First-principles data

| crystal | space group | case | theory | binding energy of the lowest Q = 0 exciton [eV] | optical gap (lowest bright exciton) [eV] | index of refraction at 589 nm (excitons included) | experimental value |
|---|---|---|---|---|---|---|---|
| LiSiNO | R3m | - | HSE06+BSE | 0.790 | 5.521 | 1.926 | - |
| wurtzite BN | - | +1% biaxial strain in the (11-20) plane, other dimensions held | HSE06+BSE | 0.539 | 9.341 | 2.200 | unstrained BN (hexagonal, P63/mmc): exciton binding energy 150 meV (approximate); unstrained BN (zincblende, F-43m): refractive index 2.117 (nominally at 540-590 nm) |